Simulation summary

| crystal | system | method | remark | result |
|---|---|---|---|---|
| α-cristobalite SiO2(101) slab carrying 4.9 NH2 per nm² of surface | Al atom (in AlCl2; bonded to 2 Cl, and to 2 N of the surface) of the adsorbed product of the step N-H* + AlCl3 → N-AlCl2* + HCl, 0.61 nm⁻² coverage | r²SCAN ΔSCF on r²SCAN+rVV10 geometries | not checked against measurements; one of several forms of this termination; the surface is metastable, as it has a lower form; the product may have lower forms | XPS chemical shift of Al 2p3/2 vs. Al bonded to 3 Cl in AlCl3(g) -3.67 eV; Al 2p3/2 XPS shift due to initial-state effects, relative to Al with 3 bonded Cl neighbors in AlCl3 vapor -2.82 eV; core-hole screening part of the Al 2p3/2 CLS relative to Al coordinated to 3 Cl in an isolated AlCl3 molecule -0.85 eV |
| clean α-Al2O3(1-102) | surface Al atom (bonded to 5 O, and to S of the adsorbate; 0.2 Å below the adsorbate-free surface's top heavy atom) beside intact adsorbed EtSH, 0.82 nm⁻² coverage | r²SCAN ΔSCF on r²SCAN+rVV10 geometries | its lab check passed, but had no case like this; at best metastable, as a reacted form is lower | Al 2p3/2 binding energy shift relative to the substrate peak -0.03 eV; initial-state Al 2p3/2 chemical shift referenced to the substrate signal -0.02 eV; final-state (screening) contribution to the Al 2p3/2 binding energy shift from the substrate line -0.01 eV |
| β-Si3N4(0001) with 6.0 F and 6.0 NH per nm² | Al atom (bonded to 2 C and Cl, and to F of the surface) of intact adsorbed AlMe2Cl, 0.67 nm⁻² coverage | r²SCAN ΔSCF on r²SCAN+rVV10 geometries | not checked against measurements | Al 2p3/2 core-level shift (CLS) referenced to Al coordinated by 2 C and Cl in the free AlMe2Cl molecule -1.38 eV; initial-state effect on the Al 2p3/2 BE shift relative to the Al atom bonded to 2 C and Cl in AlMe2Cl vapor -0.44 eV; final-state part of the Al 2p3/2 binding-energy shift vs. Al bonded to 2 C and Cl in gas-phase AlMe2Cl -0.94 eV |
| amorphous HfO2 with 6.7 F per nm² | Al atom (bonded to 3 Cl, and to F of the surface) of intact adsorbed AlCl3, coverage 0.84 per nm² | r²SCAN ΔSCF on r²SCAN+rVV10 geometries | not checked against measurements; one small patch, and a learned potential made the glass; the surface is metastable, as it has a lower form | XPS chemical shift of Al 2p3/2 vs. Al bonded to 3 Cl in AlCl3(g) -0.85 eV; Al 2p3/2 XPS shift due to initial-state effects, relative to Al with 3 bonded Cl neighbors in AlCl3 vapor 0.20 eV; core-hole screening part of the Al 2p3/2 CLS relative to Al coordinated to 3 Cl in an isolated AlCl3 molecule -1.05 eV |
| bare AlN(10-10) surface | surface Al atom (bonded to 3 N, and to N of the adsorbate; 0.1 Å above the adsorbate-free surface's top heavy atom; one of 3 alike) beside reacted ZrCp(NMe2)3 (split into C9H17N2Zr (on Al and N) and C2H6N (on Al)), 0.59 nm⁻² coverage | PBEsol ΔSCF on r²SCAN+rVV10 geometries | its lab check passed, but had no case like this; other products may be lower | Al 2p3/2 binding energy shift relative to the substrate peak 0.01 eV |